Relaxed structures from a DFT study of a vacancy of P next to interstitial H in GaP (F-43m)

They can include metastable forms, forms that only their symmetry keeps from distorting, and reference structures, such as a clean host or a free molecule. Many lattices were held, and may come from another functional. Learned potentials proposed many of the starting structures, and made any amorphous part.

A supercell with the defect (108 Ga, 1 H and 107 P atoms, charge +1, net moment 1 μB), relaxed in HSE06:
216
Lattice="0 0 16.3558 0 16.3559 0 -16.3559 0 0" pbc="T T T"
Ga -10.909 0.003 -0.002
Ga -5.454 0.01 -0.001
Ga -13.631 2.732 0.001
Ga -8.174 2.731 0.001
Ga -2.723 2.733 0.003
Ga -10.904 5.447 0.002
Ga -16.351 5.462 0.015
Ga -5.436 5.469 0.001
Ga -13.612 8.153 0.032
Ga -10.898 10.901 0.001
Ga -2.724 13.667 0.001
P -4.116 12.282 1.319
P -14.993 1.366 1.364
P -9.541 1.364 1.361
P -4.09 1.368 1.361
P -12.267 4.089 1.366
P -6.806 4.099 1.361
P -1.361 4.094 1.366
P -14.992 6.816 1.385
P -9.54 6.811 1.363
P -4.055 6.848 1.363
P -12.255 9.537 1.367
P -6.826 9.54 1.36
P -14.999 12.245 1.392
P -9.542 12.269 1.362
P -12.272 14.989 1.366
P -6.822 15.001 1.354
P -1.364 15.01 1.361
H -0.877 9.177 1.842
Ga -13.632 0.002 2.726
Ga -8.18 0.007 2.727
Ga -2.731 0.014 2.73
Ga -16.354 2.73 2.728
Ga -10.904 2.724 2.726
Ga -5.45 2.733 2.725
Ga -13.625 5.448 2.735
Ga -8.178 5.447 2.726
Ga -2.711 5.462 2.733
Ga -16.335 8.202 2.745
Ga -10.897 8.169 2.734
Ga -5.47 8.162 2.705
Ga -8.186 10.903 2.726
Ga -10.901 13.63 2.728
Ga -5.475 13.649 2.733
Ga -0.01 13.65 2.715
Ga -13.608 10.874 2.751
Ga -2.926 11.061 2.875
P -12.266 1.358 4.089
P -6.811 1.364 4.086
P -1.361 1.366 4.09
P -14.988 4.084 4.094
P -9.537 4.083 4.089
P -4.084 4.096 4.084
P -12.259 6.808 4.096
P -6.815 6.812 4.088
P -1.34 6.817 4.09
P -14.96 9.524 4.12
P -9.54 9.539 4.092
P -4.097 9.495 4.101
P -1.334 12.243 4.08
P -12.263 12.269 4.09
P -6.816 12.263 4.087
P -14.995 14.987 4.087
P -9.539 14.994 4.087
P -4.085 14.989 4.085
Ga 0 0.001 5.449
Ga -10.903 -0.001 5.453
Ga -5.451 0.002 5.452
Ga -13.626 2.721 5.456
Ga -8.175 2.723 5.453
Ga -2.724 2.732 5.451
Ga -16.346 5.448 5.457
Ga -10.897 5.444 5.456
Ga -5.449 5.449 5.45
Ga -13.606 8.163 5.476
Ga -8.18 8.173 5.451
Ga -2.693 8.153 5.47
Ga -16.331 10.873 5.469
Ga -10.902 10.901 5.456
Ga -5.464 10.908 5.464
Ga -13.628 13.627 5.454
Ga -8.18 13.633 5.453
Ga -2.731 13.628 5.455
P -14.993 1.358 6.816
P -9.539 1.361 6.815
P -4.087 1.365 6.81
P -12.264 4.084 6.818
P -6.812 4.088 6.814
P -1.359 4.089 6.815
P -14.986 6.807 6.825
P -9.537 6.812 6.817
P -4.088 6.813 6.815
P -12.256 9.54 6.826
P -6.817 9.534 6.816
P -1.358 9.537 6.826
P -14.993 12.268 6.817
P -9.541 12.268 6.814
P -4.086 12.261 6.814
P -12.268 14.992 6.814
P -6.814 14.994 6.812
P -1.359 14.988 6.809
Ga -13.629 -0.001 8.179
Ga -8.178 0.001 8.178
Ga -2.727 0.003 8.173
Ga -10.901 2.723 8.181
Ga -5.451 2.726 8.177
Ga 0.001 2.725 8.177
Ga -13.625 5.443 8.185
Ga -8.175 5.448 8.179
Ga -2.723 5.447 8.178
Ga -16.348 8.169 8.185
Ga -10.899 8.173 8.183
Ga -5.45 8.174 8.179
Ga -13.627 10.901 8.178
Ga -8.18 10.905 8.177
Ga -2.725 10.901 8.183
Ga -10.904 13.631 8.177
Ga -5.454 13.633 8.175
Ga 0.002 13.63 8.179
P -12.268 1.361 9.542
P -6.815 1.364 9.539
P -1.364 1.364 9.54
P -14.993 4.084 9.545
P -9.539 4.088 9.542
P -4.088 4.089 9.541
P -12.265 6.812 9.544
P -6.814 6.814 9.541
P -1.363 6.812 9.541
P -14.991 9.54 9.541
P -9.541 9.54 9.54
P -4.091 9.541 9.539
P -12.269 12.268 9.541
P -6.818 12.27 9.535
P -1.363 12.269 9.539
P -14.995 14.994 9.541
P -9.542 14.994 9.539
P -4.091 14.997 9.534
Ga -10.904 0.001 10.904
Ga -5.453 0.004 10.902
Ga 0.002 0.007 10.9
Ga -13.629 2.723 10.907
Ga -8.178 2.726 10.904
Ga -2.725 2.731 10.907
Ga -10.903 5.448 10.907
Ga 0 5.448 10.905
Ga -5.45 5.45 10.904
Ga -13.632 8.173 10.902
Ga -8.183 8.175 10.898
Ga -2.731 8.173 10.897
Ga -10.905 10.905 10.901
Ga -5.46 10.904 10.895
Ga 0 10.903 10.896
Ga -13.629 13.632 10.902
Ga -8.18 13.632 10.901
Ga -2.729 13.635 10.893
P -14.996 1.364 12.271
P -9.542 1.364 12.266
P -4.091 1.368 12.266
P -12.268 4.088 12.269
P -6.814 4.09 12.267
P -1.365 4.1 12.277
P -14.995 6.813 12.268
P -9.54 6.814 12.268
P -4.088 6.817 12.269
P -12.266 9.534 12.265
P -6.826 9.545 12.255
P -1.366 9.541 12.256
P -14.996 12.263 12.266
P -9.546 12.27 12.264
P -4.099 12.277 12.252
P -12.271 14.994 12.267
P -6.818 14.998 12.264
P -1.371 15.001 12.259
Ga -13.63 0.003 13.629
Ga -8.18 0.005 13.629
Ga -2.728 0.009 13.628
Ga -10.905 2.725 13.63
Ga -5.451 2.733 13.631
Ga 0 2.733 13.632
Ga -13.632 5.449 13.632
Ga -8.178 5.449 13.631
Ga -2.725 5.47 13.648
Ga -10.902 8.173 13.631
Ga -5.473 8.172 13.609
Ga -0.023 8.163 13.614
Ga -13.619 10.907 13.618
Ga -8.186 10.904 13.622
Ga -2.75 10.895 13.591
Ga -10.907 13.633 13.627
Ga -5.459 13.634 13.622
Ga -16.35 13.65 13.606
P -12.272 1.365 14.995
P -6.815 1.367 14.991
P -1.364 1.368 14.992
P -14.999 4.097 14.999
P -9.541 4.088 14.993
P -4.085 4.097 14.997
P -12.266 6.812 14.993
P -6.814 6.816 14.994
P -1.365 6.85 15.03
P -14.983 9.496 14.987
P -9.542 9.541 14.991
P -4.122 9.563 14.96
P -12.268 12.261 14.995
P -6.83 12.278 14.983
P -1.406 12.281 14.966
P -14.998 14.99 14.996
P -9.547 14.998 14.991
P -4.096 14.998 14.986
Ga -16.206 11.062 16.16
Ga -2.748 8.26 16.339
Ga -5.491 10.894 16.332
Ga -13.626 13.63 16.35
Ga -16.352 0.014 16.351
Ga -8.185 8.172 16.351
Ga -8.188 13.636 16.352
